Calculated properties

| formula | symmetry | case | functional | remark | result |
|---|---|---|---|---|---|
| EtCp* + O* → cyclo[C(CHCH$_{3}$)CHCHCHCH]* + OH* on Co(0001) | - | - | rev-vdW-DF2 | this method missed its lab check | activation barrier from the separately adsorbed reactants 1.13 eV |
| the gas-phase reaction SiHMe(OEt)2 + HF → SiMeF(OEt)2 + H2 | - | - | r²SCAN-D4//PBE0-D3(BJ) | - | reaction enthalpy at 298 K -160.6 kJ/mol |
| neutral Sc atom interacting with a neutral Se atom in vacuum | - | lowest-lying state found, central collision (b = 0), energy in the centre-of-mass frame | scalar-relativistic r²SCAN | not checked against measurements | distance of closest approach (at 1 eV) 1.727 Å; distance of closest approach (at 3 eV) 1.668 Å; distance of closest approach (at 10 eV) 1.528 Å; distance of closest approach (at 30 eV) 1.312 Å; distance of closest approach (at 100 eV) 1.032 Å; distance of closest approach (at 300 eV) 0.781 Å |
| otherwise bare GaP(001)(2×4) mixed-dimer surface | - | reaction PH3(g) + CH3* → PH2* + CH4(g) (exchange with a surface group; the molecule's H atom bonds to the surface group's C atom, and the rest of the molecule stays on the surface) at a surface Ga atom, with an H-terminated P neighbour, 2.36 nm² supercell | ωB97M-V//r²SCAN+rVV10 | not checked against measurements | adsorption energy before reaction (negative if bound) -0.60 eV; reaction energy (from the separated reactants to the separated products) -0.79 eV; reaction energy (from the separated reactants to the adsorbed products, before desorption) -0.93 eV; desorption energy of the gaseous product 0.15 eV |
| CoAl/Hf$_{0.5}$Zr$_{0.5}$O$_{2}$/CoAl capacitor (polar Pca2_1 (001) film, (110) electrodes, short-circuited) | - | 8 cation planes thick, ordered alloy, CsCl-type CoAl strained to fit the film, abrupt single-domain model, polarization counted from cubic fluorite, polarized from bottom to top, with one O moved from the film's outermost layer into the electrode at the bottom interface, one per 79 Å², neutral cell | r²SCAN+rVV10 | not checked against measurements; the electrode is strained by up to 6.9% | distance from the moved O to the nearest Co (after relaxation) 1.89 Å; distance from the moved O to the nearest Al (after relaxation) 1.77 Å |
| O vacancy in the vicinity of the a-SiO$_{2}$/a-Al$_{2}$O$_{3}$ interface | - | 3-coordinated site (all Al) in amorphous Al$_{2}$O$_{3}$, 3.7 Å away from interface 1 | r2SCAN meta-GGA | one site in one model; a metastable level in HSE06; the same calculation in HSE06 missed its lab check | transition level above valence band of amorphous Al2O3 (+1/0) 1.77 eV |
| gas-phase ion-pair formation e⁻ + Si(NMe2)2(OiPr) → Si(NMe2)2⁺ + OiPr⁻ + e⁻ | - | - | ωB97M-V//ωB97X-D3(BJ) | not checked against measurements | thermochemical threshold energy at 0 K 8.68 eV |
| gaseous Mo(SiClF2)Cl3 | - | - | PW6B95-D3(BJ)//ωB97X-D3(BJ) | the singlet is spin-contaminated, so the true gap may be twice this | energy of the singlet relative to the triplet 32.4 kJ/mol |
| GaAl7N8 | Cm | Mo on Ga's site, an ordered alloy | DD-RSH-CAM | - | emission width at 300 K (electron capture at charge +2) 0.68 eV |
| adsorbed W cluster of size n = 4 on Pt(111) | - | lowest-energy structure found, unreacted with the surface | r²SCAN+rVV10 | this method missed its lab check; the program warned about an electronic state | binding energy per atom against isolated adatoms (positive if bound) 0.41 eV; energy to detach one atom as an isolated adatom 0.69 eV; energy per atom relative to the bulk metal 1.57 eV; binding energy per atom against free atoms (positive if bound) 6.78 eV; energy to split into adsorbed clusters of 2 and 2 atoms 2.13 eV |
| amorphous La2O3 on amorphous SiO2 | - | O atom (bonded to 2 Si at 1.59 to 1.60 Å with an angle of 148°; 5.6 Å into the amorphous SiO2 from the interface) in a stack | r²SCAN ΔSCF on HSE06 geometries | atoms' shifts narrowly missed their lab check; one small model of the interface; includes this model's interface dipole | core-level O 1s binding-energy shift (relative to the mean line inside the amorphous La2O3) 4.25 eV |
| gaseous AlMe3(OMe2)⁺ | - | doublet, cation of: (dimethyl ether)trimethylaluminium | ωB97X-D3(BJ) | - | shortest Al-C distance (center to ligand) 1.933 Å; longest Al-C distance (center to ligand) 2.350 Å; Al-O distance 1.883 Å; smallest C-Al-C angle 99 degrees; largest C-Al-C angle 134 degrees; smallest C-Al-O angle 97 degrees |
| intergranular diffusion of Zn in fcc Al along the (321)[$\bar{1}$11] symmetric tilt CSL boundary (Σ7) | - | - | r2SCAN meta-GGA | this method missed its lab check | activation energy including any defect formation (along [-111]) 1.00 eV; activation energy including any defect formation (along [1-45]) 1.04 eV; activation energy in the easiest direction minus the bulk's -0.41 eV; activation energy in the easiest direction minus the bulk's, plus the segregation energy -0.67 eV |
| wurtzite GaN | - | Ru at an interstitial site, charge +2, atom: Ga with 4 N at 1.82 to 2.09 Å and 1 Ru at 2.30 Å, 2.3 Å from the defect | r2SCAN meta-GGA | - | Bader charge of Ga (ground state) 1.56 e; change in the Bader charge of Ga (from the perfect crystal) -0.05 e |
| the gas-phase dissociative electron attachment e⁻ + SiH2F(NsBu2) → SiH2(NsBu2)⁻ + F | - | - | B2GP-PLYP-D3(BJ)//ωB97X-D3(BJ) | not checked against measurements | thermochemical threshold energy at 0 K 5.58 eV |
| amorphous Si$_{3}$N$_{4}$ with 4.3×10¹⁴ cm⁻² NH$_{2}$ and 4.3×10¹⁴ cm⁻² NH | - | reaction [C2H3O2]* + Hf(OiPr)4 → OiPr* + [C2H3O2]Hf(OiPr)3 (Hf(OiPr)4 = tetraisopropoxohafnium) at a full inhibitor layer of acetic acid (bound by AcOH + NH2* → C2H3O2* + NH3; 4.3 per nm²), less one molecule per cell,, in-plane cell area 1.16 nm² | optB88-vdW//r²SCAN+rVV10 | not checked against measurements; its edge-sharing tetrahedra may be unusually reactive; one patch of a glass that a learned potential made; the slab has a lower form | reaction energy (from the separated reactants to the adsorbed products) -1.49 eV; reaction energy (from the separated reactants to the separated products) -0.43 eV |
| adsorbate-free Ir (111) facet | - | Cl atom (bonded to Hf, and to Ir of the surface; one of 3 alike) of intact adsorbed HfCl4, adsorbate coverage of 0.98 per nm² | r²SCAN ΔSCF on r²SCAN+rVV10 geometries | not checked against measurements | core-level Cl 2p3/2 binding-energy shift (relative to Cl bonded to Hf in gaseous HfCl4, after adding the adsorbate-free surface's work function) -2.22 eV; initial-state part of the Cl 2p3/2 shift (relative to Cl bonded to Hf in gaseous HfCl4, after adding the adsorbate-free surface's work function) 0.49 eV; final-state (screening) part of the Cl 2p3/2 shift (relative to Cl bonded to Hf in gaseous HfCl4, after adding the adsorbate-free surface's work function) -2.71 eV |
| AlN(0001), with NH2 on three in four of the top Al atoms and NH3 on the rest | - | reaction N-H* + HfCp2Me2 → N-Hf(C5H5)2Me* + CH4 (HfCp2Me2 = bis(cyclopentadienyl)dimethylhafnium), 1.00 nm² cell | HSE06-D3(BJ)//r²SCAN+rVV10 | not checked against measurements; the polar slab has an unscreened field | reaction energy (from the separated reactants to the adsorbed products) -0.53 eV; reaction energy (from the separated reactants to the separated products) -0.29 eV; reaction energy (from the separated reactants to the separated products, with the surface annealed) -0.62 eV; desorption energy of the gaseous product 0.24 eV |
| gas-phase dissociation LaCl3(OMe2)⁺ → LaCl2(OMe2)⁺ + Cl | - | - | ωB97M-V//ωB97X-D3(BJ) | not checked against measurements | dissociation energy at 0 K 1.03 eV |
| the reaction Mo(PhEt)2* + O* → Mo(cyclo[C(CHCH3)CHCHCHCHCH])(PhEt)* + OH* on Mo(110) precovered with 9.1 O per nm² | - | 1.75 nm² cell, PhEt: ethylbenzene | rev-vdW-DF2 | this method missed its lab check on clean surfaces' barriers; includes a transfer of charge that depends on the cell, and is probably overstated | activation barrier from the separately adsorbed reactants 2.02 eV |
| wz-AlN with a cation-site Sc concentration of 41.7% | - | (0001) film under +2% biaxial strain, one quasirandom Al$_{28}$Sc$_{20}$N$_{48}$ supercell, lowest of the unconstrained polarization-reversal paths found, 48 f.u. reversed | HSE06 on r²SCAN+rVV10 geometries | - | calculated band gap (at the transition state) 3.10 eV |
| KB6 | Pm-3m | r2SCAN structure | LAK | - | ballistic conductance per area (across the (001) plane) 0.408 ×10¹⁵ S/m²; ballistic conductance per area (across the (110) plane) 0.431 ×10¹⁵ S/m²; ballistic conductance per area (across the (111) plane) 0.420 ×10¹⁵ S/m² |
| the reaction SiH2Cl2* → SiH2Cl* + Cl* on Si-terminated C54-TiSi2(111) | - | - | optB88-vdW//rev-vdW-DF2 | not checked against measurements | reaction energy (each species adsorbed separately) -0.33 eV |
| Al(CH3)2F adsorbed on W(110) | - | - | detailed balance with unit sticking on optB88-vdW//rev-vdW-DF2 | the same calculation in rev-vdW-DF2 missed its lab check on binding energies; a bond is so stretched that an adsorbate may be little more than its pieces; some starts fell apart, so it may be short-lived | log10 of the desorption rate constant in s⁻¹ (200 °C) 0.1; log10 of the desorption rate constant in s⁻¹ (300 °C) 3.3; log10 of the desorption rate constant in s⁻¹ (400 °C) 5.6 |
| polar orthorhombic (Pca21) ZrO2 with La on 3.12% of the cation sites and F on 1.56% of the anion sites | - | stress-free, one quasi-random Zr31LaO63F cell, lowest unconstrained path found for polarization reversal in 32 formula units | r²SCAN+rVV10 | not checked against measurements; its saddle is one of uniform reversal | switching barrier 37.4 meV per formula unit |
| hexagonal AlN (layered, sheets fixed flat) with an average La cation-site occupancy of 8.33% and the dopants limited to every second layer perpendicular to c | - | Al$_{44}$La$_{4}$N$_{48}$ supercell, zero stress | r²SCAN+rVV10 | not checked against measurements | energy relative to the wurtzite phase 325.4 meV per formula unit |
| gas-phase reaction Ru(chd)(CO)2 + Si(OOH)(OSiH3)3 → RuH(OOSi(OSiH3)3)(chd)(CO)2 | - | second reactant: a molecular model of a hydroperoxide; surface modeled: silica; chd: 1,3-cyclohexadiene | ωB97X-D3(BJ) | - | Hirshfeld charge on the Ru in the first reactant 0.30 e; H-O distance (reacting bond in the second reactant) 0.97 Å; H-O Mayer bond order (reacting bond in the second reactant) 0.96 |
| non-crystalline In–Ga–Zn oxide with [In]:[Ga]:[Zn] = 10:1:1 | - | In atom (bonded to 5 O; 3.85 Å from the defect) at interstitial H (charge +1; as a hydroxyl; nearest metals In at 2.6 Å, In at 2.7 Å, In at 2.8 Å, Ga at 3.0 Å and In at 3.2 Å) | r2SCAN meta-GGA | such values missed their lab check, which had only other elements; a learned potential made the glass; the sign means little, as η is near 1 | quadrupole coupling C_Q of ¹¹⁵In 318 MHz; field-gradient asymmetry η 0.91 |
| [BiF$_{4}$(H$_{2}$O)]- (solvent: water) | - | distorted square pyramidal, S = 0 | B3LYP-D4/C-PCM with no outer waters | - | O-H bond length of the most positive H 0.971 Å; zero-point energy 73.9 kJ/mol; coordination number of Bi 5 |
| P substitutional at the S site of freestanding single-layer GaS | - | - | dielectric-dependent range-separated hybrid r²SCAN | - | most stable charge with Fermi level in mid gap -1 e; highest stable charge 1 e; lowest stable charge -1 e |
| uncovered (110) surface of TiO$_{2}$ in the rutile structure | - | etch step COF2(g) → COF (on 1 O) + F (on 1 Ti) (COF2 breaking its C-F bond), 1.15 nm² slab cell | transition-state theory on RPBE//r²SCAN+rVV10 | not checked against measurements; sensitive to the slab's thickness | log10 of the rate of crossing the barrier in s⁻¹ (from the gas at 1 Torr, per free site, 25 °C) -15.7; log10 of the rate of crossing the barrier in s⁻¹ (from the gas at 1 Torr, per free site, 250 °C) -8.6; log10 of the rate of crossing the barrier in s⁻¹ (from the gas at 1 Torr, per free site, 600 °C) -4.6 |
| adsorbate-free Cu (111) facet | - | surface Cu atom (bonded to 9 Cu, and to C of the adsorbate; level with the adsorbate-free surface's top heavy atom; one of 3 alike) beside reacted W(CO)6 (split into C5O5W (on Cu) and CO (on Cu)), adsorbate coverage of 1.14 per nm² | r²SCAN ΔSCF on r²SCAN+rVV10 geometries | its lab check passed, but had no case like this; other products may be lower | core-level Cu 2p3/2 binding energy (from the Fermi level, calibrated to one measured line) 933.01 eV; core-level Cu 2p3/2 binding-energy shift (relative to the substrate's own line) 0.21 eV; initial-state part of the Cu 2p3/2 shift (relative to the substrate's own line) 0.24 eV; final-state (screening) part of the Cu 2p3/2 shift (relative to the substrate's own line) -0.03 eV |